CuAg₈ in C2/m, #12 was studied in EAM (force field), where its lowest zone-center optical phonon frequency (negative if imaginary) equals 48.68 cm-1. Within EAM (force field), Al₂CuCo₃ in P3m1, #156 (remark: doubtful: it relaxed to a cell whose proportions differ from the given one's by over 8%) is found to have a lowest zone-center optical phonon frequency (negative if imaginary) of 44.66 cm-1. NbTa₄C₄ in I4/m, #87 was studied in PBEsol, where its lowest zone-center optical phonon frequency (negative if imaginary) equals 146.6 cm-1. Ni₂RhBa₂ in R3̄m, #166 was studied in PBEsol, where its lowest zone-center optical phonon frequency (negative if imaginary) equals 27.85 cm-1.